Computed values

We ran HLE17 on the (100) surface of Ag2B2SSe3 (C2) (9.0 Å film) and found that its ionization potential is 6.91 eV. We ran r²SCAN on the (010) surface of CdAg₂SiSeTe₃ (Cm) (4.4 Å film) and found that its ionization potential is 5.38 eV.